amorphous Si0.85Al0.09B0.06O0.56N0.91
functional: r²SCAN
remark: a learned potential made the glass
static dielectric constant: 7.013